Calculated properties

| compound | case | theory | remark | isotropic ⁶⁹Ga hyperfine coupling a [MHz] | axial ⁶⁹Ga hyperfine coupling b (A∥ = a + 2b) [MHz] |
|---|---|---|---|---|---|
| alpha-gallium nitride | pair made of a vacant N site and a Li dopant on a Ga site, charge 0, spin 1/2, about Cs symmetry, nucleus: Ga with 4 N at 1.93 to 1.99 Å, 5.27 Å from the atom with the most spin, mean of 2 alike | r2SCAN on HSE06 geometries | this charge is never the stable one; rough, as it's sensitive to the k-mesh; the isotropic part lacks core polarization; in a test radical the isotropic part was over 25% off the all-electron value | 28.8 | 1.98 |